Calculated properties

[DFT (r2SCAN)] Cs3OsO4 in I4/mmm, neutral oxygen-site vacancy, 32-atom cell, from the pure elements (remark: doubtful: the cells may differ in a second way, such as a distortion that only some of them made, so their differences needn't come from the stated change): formation energy = 2.03 eV
[DFT-PBEsol] NbNiAs in Pnma, (001) surface, 10.8 Å film: surface energy per unit area = 2.04 J/m^2
[mTASK] MgS2 (001) in Pa-3, 6.1 Å film: calculated VBM–CBM gap = 3.95 eV
[DFT-PBEsol] NbW2Mo in Fm-3m: compression modulus = 275 GPa
[HSEsol] TaW3N4 in P-6m2, substitutional carbon on the nitrogen site (next to 3 Ta and 3 W), 1 in 16 (remark: doubtful: the cell isn't fully relaxed): density of states within about 0.4 eV of the Fermi energy = 0.349 states/eV per atom
[DFT (r2SCAN)] MgCd2Zn3S6 in P31m, (10-10) surface, 11.7 Å film: surface energy per unit area = 0.41 J/m^2
[hybrid DFT (HSE06)] MoPd2 in I4/mmm, neutral O interstitial, 27-atom cell: density of states within about 0.4 eV of the Fermi energy = 0.585 states/eV per atom
[DFT (r2SCAN)] NaCaP (110) in F-43m, 9.5 Å film: ionization potential (IP) = 3.92 eV
[PBEsol+SOC] Fe6BGe2 in P-62m: net spin moment = 1.39 μ_B/atom
[r2SCAN+rVV10] Ag2CrGaF8 (010) in Cmmm, 11.4 Å film: electron affinity = 4.50 eV
[r2SCAN+SOC] La3Cu (100) in Pnma, 3.5 Å film (remark: doubtful: it includes the strain energy of another functional's geometry): surface energy per unit area = 0.99 J/m^2
[PET-OMat-S+D3(BJ) (machine-learned potential)] Cd4Hg2S5Te in C222, neutral cadmium-site vacancy, 24-atom cell, from the pure elements: formation energy = 3.17 eV
[DFT (LDA)] Mg5Sb in Cmmm (remark: doubtful: it includes the strain energy of another functional's geometry): heat of formation = -0.12 eV per atom
[optPBE-vdW] Cu2MnGeS4 in Fmm2: net spin moment = 0.62 μ_B/atom
[hybrid DFT (HSE06)] Mn2Ni4Zn3 (001) in C2/m, 7.4 Å film: net spin moment = 1.11 μ_B/atom
[PBEsol+DMFT] MnFe2Ni2 (110) in P4/mmm, 3.5 Å film: maximum long-time d-shell magnetic moment in the paramagnetic phase = 3.978 μB, largest instantaneous d-electron local moment = 4.048 μB
[DFT (r2SCAN)] MgInSiN3 in Cc: conduction-band effective mass = 0.30 m_e
[optB88-vdW] Sr3Ca5 in R-3m (remark: doubtful: it includes the strain energy of another functional's geometry): heat of formation = 0.02 eV per atom
[r2SCAN+D3(BJ)] MgB2F8 in C2/m, 2D form, 1 layer: electron affinity = 1.75 eV
[hybrid DFT (HSE06)] Pd2In3 (11-20) in P-3m1, 9.1 Å film: work function Φ = 4.38 eV
[DFT (r2SCAN)] TaNbMo5P7 in P3m1, Cl substituting for P (site 2 of 7), 1 in 21: energy of substitution = 2.27 eV
[DFT-PBEsol] HfTiFeIr in F-43m: Debye characteristic temperature from elastic data = 307.9 K
[r2SCAN+D3(BJ)] Mg2Sc6CO in Fm-3m, neutral C vacancy, 40-atom cell (remark: doubtful: the average over energy may be far from the value at the Fermi level itself, and can even change the other way): density of states within about 0.4 eV of the Fermi energy = 0.798 states/eV per atom
[HSE06+D3] Hf3Ti2Se10 in C2/m, sheet, 1 layer: electron affinity = 5.05 eV